When MnHgI2 (space group C2/m) is calculated with PBEsol, the mean distance from the I site to its 3 nearest neighbours is 2.847 Å. When vacancy-ordered double perovskite rubidium hexachloroplatinate is calculated with r2SCAN+D3(BJ)-ATM (remark: without LO-TO splitting), the highest zone-center phonon frequency is 342 cm⁻¹. When Zn5In2S8 (space group I-4m2) (+1.6% uniaxial strain along [110]) is calculated with PBEsol, the hole mass (harmonic mean over directions) is 0.450 m_e, the energy relative to the unstrained cell is 0.712 meV/atom and the uniaxial stress, positive in tension is 0.750 GPa. We ran HSE06 on Sc6AsN5 (space group P31m) (+0.5% biaxial strain in the (0001) plane) and found that its strain normal to the (0001) plane is -0.820 %. We ran PBEsol on Ru5RhPt2 (space group P3m1) (+1.5% uniaxial strain along [11-20]) and found that its volume is 14 Å³ per atom. When CH3BrClF (space group Pnma) is calculated with PET-MAD-S 1.6+D3(BJ) (machine-learned potential), the formation energy is -0.4 eV per atom. When Mo4S2Se5Te (space group P3m1) is calculated with GFN1-xTB (tight binding) (remark: doubtful: it relaxed to a cell whose proportions differ from the given one's by over 8%; without LO-TO splitting), the highest zone-center phonon frequency is 390 cm⁻¹. We ran PBEsol on TaIrCuAl5 (space group P3m1) and found that its formation energy is -0.3 eV per atom.